Formula; Space group; Method; Vibrational free energy at 50 K [meV/atom]; Vibrational free energy at 100 K [meV/atom]; Vibrational free energy at 200 K [meV/atom]; Vibrational free energy at 298 K [meV/atom]; Vibrational free energy at 600 K [meV/atom]; Vibrational free energy at 1000 K [meV/atom]
Pu(SeO3)2; P2_1/c; r²SCAN; 64; 61; 50; 30; -67; -250
RbFeCl3; C2/c; r2SCAN+U; 23; 16; -10; -48; -207; -479
YTa7O19; P-6c2; r²SCAN; 70; 68; 59; 42; -44; -213
LaPO4; Cmcm; r²SCAN; 84; 82; 73; 57; -26; -187
RbSbF6; R-3; r²SCAN; 50; 45; 27; 0.0; -121; -338
LiCl·H2O; Cmcm; r²SCAN; 154; 152; 142; 126; 46; -106
InGaTeO6; P-31c; r²SCAN; 74; 72; 65; 51; -27; -185
BiBr3; C2/m; r2SCAN+rVV10; 14; 4; -32; -80; -270; -582
BaAl2Te2Se2; Cccm; r2SCAN+rVV10; 29; 23; -1; -36; -186; -444
CsLa2CuTeS3; Cmcm; r2SCAN+rVV10; 25; 19; -6; -41; -195; -457
Bi4O3(BO3)2; P21/c; r²SCAN; 73; 70; 56; 36; -63; -248
Sr6SeS5; C2/m; r2SCAN+rVV10; 28; 25; 5; -26; -164; -406
Ba2TeSe5; Cm; r2SCAN+rVV10; 18; 10; -20; -62; -234; -523
Rb2NaMoF6; Fm-3m; r2SCAN+U; 39; 35; 16; -12; -140; -368
A15 Mo3Ga; Pm-3n; r²SCAN; 37; 35; 21; -4; -121; -335
AgTe3; Im-3m; r2SCAN+rVV10; 14; 5; -29; -75; -260; -565